According to DFT (PBEsol), an ordered alloy with Te substituting for 1 of 16 Si atoms in Si (space group Fd-3m) (cell formula Si15Te, SG F-43m, charge 0, shear plane (111), shear direction [11-2], other σ_ij = 0) (remark: not checked against measurements; another distortion may set in much earlier; the structure may change to another form before the highest stress; the pure host may fail in another way; the functionals may not fail in the same way; earlier instabilities weren't tested) has a change in the ideal shear strength from the pure host's of -58.9 %.